Q: What does DFT (PBEsol) give for Ba4Li3AgHf2S10 [P1]?
A: The mean separation ⟨d⟩ between silver and its 4 closest neighbors is 2.506 Å.

Task: estimate the r2SCAN meta-GGA result for AgAuCu4Ga2Te8 [No. 44].
Answer: mean separation ⟨d⟩ between silver and its 4 closest neighbors 2.710 Å

Task: estimate the r2SCAN meta-GGA result for CuAg3Ge2S6 [P1].
Answer: mean separation ⟨d⟩ between silver and its 4 closest neighbors 2.556 Å

Q: What does r2SCAN meta-GGA give for CuAgV2O6 [No. 71]?
A: The mean separation ⟨d⟩ between silver and its 4 closest neighbors is 2.370 Å.